gamma-Ag₁₀Te₄Br₃, ion: Ag, by: vacancy, directions: 1
functional: a learned potential (on structures that it relaxed and DFT didn't)
Ag vacancy migration barrier along the lowest-energy path (machine-learning potential): 0.25 eV